Formula, System, Method, Remark, Result
H2 adsorbed on Si-terminated PtSi(011) (axes b < a < c) precovered with 12.7 Pt per nm², slab area 1.58 × 10⁻¹⁴ cm² per cell, r2SCAN+rVV10//rev-vdW-DF2, the same calculation in rev-vdW-DF2 missed its lab check on clean surfaces; the surface itself rearranges; the layer rearranges into a lower form than its reference; it may split as it lands; the layer is metastable, adsorption energy (negative if bound) -0.32 eV
HNEt2 adsorbed on bare monoclinic HfO2(-111), "undissociated, 0.76 molecules/nm²", rev-vdW-DF2//r2SCAN+rVV10, -, adsorption energy (negative if bound) -1.46 eV
Ni(tmeda)Cl2 adsorbed on Ni/Si-terminated NiSi(111) precovered with 3.9 I per nm², "1.54 nm² cell, tmeda: tetramethylethylenediamine", RPBE//rev-vdW-DF2, "the same calculation in rev-vdW-DF2 missed its lab check on clean surfaces; may be bound too weakly, as this method favours another spin", adsorption energy (negative if bound) 0.45 eV
BF3 on hydroxylated w-ZnO(0001) with 5.6 bridge-bonded OH per nm², "undissociated, 0.92 molecules/nm²", rev-vdW-DF2//r2SCAN+rVV10, not checked against measurements; the slab has an unscreened polarization field; a bond of the surface opens, adsorption energy (negative if bound) -2.13 eV
"MeOH adsorbed on Si(111), with one OH on each top Si atom", "undissociated, 0.87 molecules/nm²", RPBE-D3//r2SCAN+rVV10, not checked against measurements; an idealized termination, adsorption energy (negative if bound) -0.69 eV
GaEt3 adsorbed on amorphous Al2O3 with 7.2 F per nm², "undissociated, 0.90 molecules/nm²", HSE06-D3//r2SCAN+rVV10, "not checked against measurements; one small patch, and a learned potential made the glass; the surface is metastable, as it has a lower form; a bond of the surface opens", adsorption energy (negative if bound) -1.14 eV
Al-terminated Ni2Al3(10-11) with an adsorbed Cl atom, -, RPBE//rev-vdW-DF2, the same calculation in rev-vdW-DF2 missed its lab check, adsorption energy (negative if bound) -3.99 eV; formation energy (against HCl(g) and H2(g)) -1.79 eV
"N(CH3)2-precovered (3.7 nm⁻²), Si-terminated Mo3Si(110) with adsorbed MoO2Br2", slab area 1.35 × 10⁻¹⁴ cm² per cell, optB88-vdW//rev-vdW-DF2, "the same calculation in rev-vdW-DF2 missed its lab check on clean surfaces; the layer rearranges into a higher form than its reference, and a lower one may exist; the search may have missed a lower arrangement of the layer", adsorption energy (negative if bound) -2.62 eV